{"formula": "Zn3Mg2Te5", "sg": "Cm", "case": "Ag replacing Zn (site 3 of 3), sublattice concentration 1/9", "xc": "PBE", "calculated largest gap near E_F [eV]": 1.206, "calculated highest occupied to lowest unoccupied eigenvalue gap [eV]": 0.000}